First-principles data

According to rMS-RPBEl, a neutral V_{C} center (site 1 of 3) in Hf5ZrC6 in #164 (36-atom cell, from the pure elements) (remark: doubtful: it includes the strain energy of another functional's geometry) has a ΔEf of 0.90 eV. According to r²SCAN, a slab model of the (010) surface of Ba2YS3 (about 13 Å thick (on the ordered crystal's own axes), with Se for the outermost S) has a density of electronic states g(E) within roughly 0.2 eV on either side of the Fermi level of 0.386 states/eV per atom. According to HSE, the (010) surface of Pd4Ni2Ge2Si in Amm2 (10.9 Å film) has a density of electronic states g(E) within roughly 0.2 eV on either side of the Fermi level of 0.255 states/eV per atom. At the HSE level, a neutral Cu_{i} center in NbWSi3C5 in #156 (40-atom cell) (remark: doubtful: the cells may differ in a second way, such as a distortion that only some of them made, so their differences needn't come from the stated change) shows a density of electronic states g(E) within roughly 0.4 eV on either side of the Fermi level of 0.144 states/eV per atom. At the LDA level, a Sn_{Sb} center (site 2 of 2) in Ga5As2Sb3 in #119 (1 in 9) shows a calculated energy gap between occupied and unoccupied states of 0.000 eV. According to GGA-PBEsol, Pt2AgGa in #69 has an atomic volume of 15.1 Å³/atom. At the TM level, a neutral P_{Li} center in β-LiFePO4 (28-atom cell, from the pure elements) (remark: doubtful: it includes the strain energy of another functional's geometry) shows a ΔEf of 6.57 eV. According to LDA, an As_{Ru} center (site 2 of 2) in 9R-BaRuO3 in #166 (1 in 6) has a density of electronic states g(E) within roughly 0.4 eV on either side of the Fermi level of 0.555 states/eV per atom. At the r²SCAN level, Zr2NbPd in #123 shows a density of electronic states g(E) within roughly 0.4 eV on either side of the Fermi level of 0.879 states/eV per atom. At the HSE level, a two-dimensional structure of TlGeF2Br in #11 (3 layers) (remark: doubtful: the cell may not be fully relaxed) shows a calculated band gap of 3.39 eV. According to LDA, the (11-20) surface plane of GaAl3P3As in #156 (5.8 Å film) (remark: doubtful: it includes the strain energy of another functional's geometry) has a γ_surf of 0.98 J/m^2. According to HSE, a neutral V_{Te} center (site 3 of 5) in Sn2Ge4SeTe5 in #1 (24-atom cell, from the pure elements) (remark: doubtful: it includes the strain energy of another functional's geometry) has a ΔEf of 1.86 eV. At the GGA-PBEsol level, the (10-10) surface plane of PtAg5 in #189 (4.3 Å film) shows a density of electronic states g(E) within roughly 0.2 eV on either side of the Fermi level of 0.336 states/eV per atom. At the GGA-PBEsol level, Zr7TaC4 in #156 shows an atomic volume of 16.3 Å³/atom. At the GGA-PBEsol level, Zn substituting for B (5-fold site) in MgB4 in Pnma (1 in 32) shows a calculated energy gap between occupied and unoccupied states of 0.000 eV. According to r²SCAN, the (10-10) surface plane of Mg2Ga in #189 (13.4 Å film) has a mean nearest-neighbour (NN) spacing of 2.805 Å, a distance between the top and bottom atomic planes of the slab of 11.73 Å and a separation of the closest pair of atoms of 2.753 Å. At the LDA level, a Sb_{W} center (next to 6 Se) in WMoSeTe3 in #156 (12.5% Sb) (remark: doubtful) shows a total spin magnetic moment of the cell of 0.084 μ_B and a maximum local spin moment of 0.020 μ_B. At the PET-OMAD-S (machine-learned potential) level, TlIn7Te4 in #8 shows an isotropic aggregate VS of 1.232 km s⁻¹ and a ΘD (elastic) of 131.8 K. At the r2SCAN+SOC level, a neutral V_{La} center (next to 6 B, 2 La and 12 Ni) in LaNi3GaB in #162 (36-atom cell, from the pure elements) shows a ΔEf of 1.31 eV. According to optB88-vdW, a slab model of the (110) surface of HfPtNiIn (about 9 Å thick, with Sn for the outermost In) has a density of electronic states g(E) within roughly 0.2 eV on either side of the Fermi level of 0.662 states/eV per atom. At the r²SCAN level, Ge substituting for As (next to 1 Ga and 3 In) in In5GaN4As2 in P1 (1 in 4) shows a unit cell dimension a of 3.628 Å, a cell length b of 6.174 Å, a c lattice constant of 10.04 Å, a mean distance between the dopant and its 4 nearest neighbours of 2.512 Å and a change in cell volume per atom of -0.291 %. At the LDA level, Ti3GaC in #166 shows a density of electronic states g(E) within roughly 0.4 eV on either side of the Fermi level of 0.690 states/eV per atom. At the GGA-PBEsol level, a Cd_{Ga} center (site 2 of 3) in Zr2RuGa8 in #123 (1 in 32) shows a density of electronic states g(E) within roughly 0.4 eV on either side of the Fermi level of 0.364 states/eV per atom. According to mTASK, SiC3O8 in #5 has a calculated band gap of 10.05 eV. According to HSE, the (1 0 0) surface plane of Ag2HgGeTe4 in #121 (6.3 Å film) has a calculated minimum direct energy gap of 1.617 eV. According to r²SCAN, the (100) surface of D023 MgAg3 in I4/mmm (6.1 Å film) has a work function Φ of 4.10 eV. At the r²SCAN level, a neutral Ge_{In} center (site 2 of 2) in In2SnGeTe4 in #10 (32-atom cell, from the pure elements) shows a ΔEf of 0.76 eV. According to HSE, Pd substituting for Ir in Y4RuIr in C2/c (1 in 4) has a substitution energy E_sub of 0.21 eV. According to HSE, La6P5S in C2/m has a calculated band gap of 0.00 eV. According to LDA, the (0 1 0) surface plane of In4AlAs3Sb2 in #8 (4.4 Å film) has an ionization potential of 5.18 eV. At the GGA-PBEsol level, the (010) surface of HfZr2MoC4 in C2/m (4.8 Å film) shows a work function Φ of 3.66 eV. At the PET-OMAD-S (machine-learned potential) level, a Sb_{Nb} center in K3ZrNb2O9 in #164 (1 in 6) shows a substitution energy E_sub of 4.75 eV.